DFT results

FeTiF₆ (space group C2, no. 5); r²SCAN+U; maximum spin moment within an atomic sphere 3.50 μB
FePt₁₂Ga₃ (space group P4/mmm, no. 123); DFT (r2SCAN); maximum spin moment within an atomic sphere 3.64 μB
AgCrTiS₄ (space group P2/m, no. 10); DFT (r2SCAN); maximum spin moment within an atomic sphere 2.71 μB
Sr8Ru3N8 (space group C2/m); DFT (r2SCAN); maximum spin moment within an atomic sphere 0.48 μB
Fe₂Ru₄GaAl (space group P4/mmm, no. 123); DFT (r2SCAN); maximum spin moment within an atomic sphere 3.15 μB
Sc₈Ni₂Ag (space group C2/m, no. 12); DFT (r2SCAN); maximum spin moment within an atomic sphere 0.43 μB
Rh2NiSi (space group Fm-3m); DFT (r2SCAN); maximum spin moment within an atomic sphere 0.94 μB
Ag3OsI2F6 (space group C2/m); DFT (r2SCAN); maximum spin moment within an atomic sphere 1.40 μB
Co₃RuIr₃ (space group P6₃/m, no. 176); DFT (r2SCAN); maximum spin moment within an atomic sphere 2.00 μB
Ca₂FeVO₆ (space group P2₁/c, no. 14); r²SCAN+U; maximum spin moment within an atomic sphere 3.95 μB; total energy of the lowest non-AM ordering minus that of the lowest AM ordering -21 meV per magnetic atom
EuIrGe₃ (space group I4mm, no. 107); DFT (r2SCAN); maximum spin moment within an atomic sphere 6.75 μB
Na3Mg2WO6 (space group C2/m); r²SCAN+U; maximum spin moment within an atomic sphere 0.44 μB